Calculated properties

Compound  Symmetry  System  Functional  Remark  Result
zircon-type HfSiO$_{4}$  -  point defect Pt$_\text{Si}$  r2SCAN  this charge state isn't settled  Bader charge on Pt for defect charge state q = +2 1.90 e
monoclinic ordered Ga$_{0.125}$Al$_{0.875}$N  Cm, no. 8  point defect Pt$_\text{Ga}$, ordered alloy  r2SCAN  -  Bader charge on Pt for defect charge state q = +3 1.18 e; Bader charge on Pt for defect charge state q = +2 1.02 e; Bader charge on Pt for defect charge state q = +1 0.84 e; Bader charge on Pt for defect charge state q = 0 0.63 e; Bader charge on Pt for defect charge state q = -1 0.31 e; Bader charge on Pt for defect charge state q = -2 -0.14 e
cubic ordered Ga$_{0.875}$Al$_{0.125}$As  F$\bar{4}$3m, no. 216  point defect Pt$_\text{Al}$, ordered alloy  r2SCAN  -  Bader charge on Pt for defect charge state q = 0 -0.38 e; Bader charge on Pt for defect charge state q = -1 -0.40 e; Bader charge on Pt for defect charge state q = -2 -0.49 e
cubic SrTiO$_{3}$  -  point defect Pt$_\text{i}$  r2SCAN  -  Bader charge on Pt for defect charge state q = +4 1.08 e; Bader charge on Pt for defect charge state q = +3 0.96 e; Bader charge on Pt for defect charge state q = +2 0.74 e